compound	space group	system	theory	mean phonon thermal conductivity κph at 300 K calculated using r2SCAN with van der Waals corrections [W/mK]
K4BeBi2	No. 166	temperature: 300	Boltzmann equation in r2SCAN+rVV10	0.93